- the 180° domain wall on (110) in polar orthorhombic (Pca21) ZrO2, with the tetragonal pattern reversed and the polar layers shifted by half a cell: DFT (PBEsol) (remark: not checked against measurements) change in polarization across the wall (with oxygen staying in its cation tetrahedron) 108.8 μC/cm²